DFT results

Q: What does DFT-PBEsol give for a sheet of InS (+1.6% biaxial strain in its plane)?
A: The conduction band minimum below the vacuum level is 4.65 eV.

Task: estimate the PBE+SOC result for NbN (Fm-3m) (remark: doubtful).
Answer: ⟨vF⟩ 8.085 10⁵ m/s

Task: estimate the DFT-PBEsol result for tetragonal Pb2Ba3O7 (I4/mmm, No. 139) (remark: doubtful).
Answer: directionally averaged hole effective mass (harmonic mean) 2.163 m₀

Q: What does MACE-MPA-0 (machine-learned potential) give for trigonal Y2AlLaO6 (P3m1, No. 156)?
A: The mean atomic volume is 13.3 Å3/atom.

Task: estimate the DFT (r2SCAN) result for orthorhombic Ta2HfGe6 (C222, No. 21) (-3% biaxial strain in the (100) plane).
Answer: average DOS within approximately ±0.2 eV of the Fermi level 0.237 states/eV per atom, elastic strain energy 40.29 meV atom⁻¹ and half-trace of the in-plane stress tensor (compression negative) -13.65 GPa

Task: estimate the DFT-PBEsol result for stolzite (WPbO4).
Answer: computed direct band gap 3.281 eV
As measured, WPbO4 (I41/a) has a band gap of 3.9 eV (scheelite).

Task: estimate the DFT-PBE result for trigonal Ti3CN2 (P-3m1, No. 164) (+1.5% biaxial strain in the (0001) plane).
Answer: length of lattice vector a 3.070 Å, length of lattice vector c 7.342 Å, crystallographic density Dx 5.089 g/cm^3, mean NN distance 2.141 Å, shortest C–X distance (X in the first shell) 2.147 Å and first-shell C bond distance (max.) 2.147 Å

Q: What does DFT-PBE give for SnSi3Ge4 (Amm2) (-2% biaxial strain in the (001) plane)?
A: The first-shell Ge bond distance (max.) is 2.590 Å and the out-of-plane strain normal to (001) is 1.427 %.

Task: estimate the Stillinger-Weber (force field) result for Zn7S2Se5 (R3m) (+2.25% uniaxial strain along [0001]).
Answer: mean atomic volume 22.1 Å3/atom

Q: What does DFT (LDA) give for orthorhombic InAu3 (Cmmm, No. 65) (remark: doubtful)?
A: The average DOS within approximately ±0.2 eV of the Fermi level is 0.242 states/eV per atom and the ⟨vF⟩ is 12.45 10⁵ m/s.

Task: estimate the DFT (LDA) result for orthorhombic IrRu3 (Imm2, No. 44).
Answer: average DOS within approximately ±0.2 eV of the Fermi level 0.783 states/eV per atom and ⟨vF⟩ 6.112 10⁵ m/s

Task: estimate the DFT (LDA) result for hexagonal CoRh (P-6m2, No. 187) (+3% biaxial strain in the (0001) plane, other dimensions held).
Answer: magnetic moment 1.27 μB/atom